DFT results

Formula & Functional & Remark & Result \\
\hline
a-Al22Si18O42N18 & r2SCAN+rVV10 & a learned potential made the glass; this method failed its lab check; its conductivities tend to be low & vibrational thermal conductivity at 100 K in the Allen–Feldman model 0.499 W/mK; vibrational thermal conductivity at 150 K in the Allen–Feldman model 0.780 W/mK; vibrational thermal conductivity at 200 K in the Allen–Feldman model 0.992 W/mK; vibrational thermal conductivity at 250 K in the Allen–Feldman model 1.15 W/mK; vibrational thermal conductivity at 400 K in the Allen–Feldman model 1.42 W/mK; vibrational thermal conductivity at 500 K in the Allen–Feldman model 1.51 W/mK \\
iron-zirconium-cobalt-copper-silicon-boron amorphous alloy (74 at.% Fe, 2 at.% Zr, 1 at.% Co, 1 at.% Cu, 13 at.% Si and 9 at.% B) & DFT (r2SCAN) & a learned potential made the glass & vibrational specific heat (harmonic, T = 500 K) 0.483 kJ/(kg K); vibrational specific heat (harmonic, T = 600 K) 0.490 kJ/(kg K) \\